Calculated properties

Task: estimate the LAK ΔSCF on r2SCAN geometries result for a Zn atom (neighbours O at 1.92, 2.05, 2.10 and 2.12 Å; nearest metal Ga at 2.76 Å; 2.42 Å from the defect) at an O vacancy (charge +2; the missing O was bonded to 2 Ga and 2 Zn; nearest metals Ga at 2.1 Å, Zn at 2.4 Å, Zn at 2.8 Å, Ga at 3.0 Å and Zn at 3.4 Å) in a-Ga-Zn-O (cation ratio Ga:Zn = 1:2) (remark: not checked against measurements; a learned potential made the glass; includes a lasting rearrangement of the glass; without the cell's charged background, about 0.2 eV higher per unit of positive charge).
Answer: Zn 2p BE shift vs. mean Zn BE of the defect-free film 0.56 eV

Q: What does DD-PBE0 give for an O vacancy in amorphous In-Ga-Zn oxide (In:Ga:Zn = 3:2:1) (mean over sites, Fermi level at the conduction band minimum, against ½O2) (remark: a learned potential made the glass; not checked against measurements; some of its traps are shallow in r2SCAN, and may ionise in a larger cell)?
A: The ΔEf (charge 0) is 3.59 eV.